We ran ωB97M-V without VV10//ωB97X-D3(BJ) on gaseous Mn(CF3)(CO)4 (name: tetracarbonyl(trifluoromethyl)manganese) and found that its dipole moment is 2.49 D.